crystal  symmetry  system  method  remark  ⁷³Ge isotropic HF parameter a [MHz]  ⁷³Ge anisotropic hf coupling A_aniso (A∥ = A_iso + 2A_aniso) [MHz]
diamond-cubic germanium  Fd-3m  N-C pair (N_Ge–C_Ge), at the measured lattice, charge -2, spin 1/2, about C1 symmetry, nucleus: Ge with 4 Ge at 2.46 to 2.52 Å, 5.59 Å from the atom with the most spin  HSE  probably depends on the cell's size; the isotropic part lacks core polarization  -14.9  -1.57